[DFT-PBE] Al2Ga3InAs5N (Cm): mixing enthalpy with respect to Cm InGa3Al2N6 and Cm InGa3Al2As6 = 157.8 meV/atom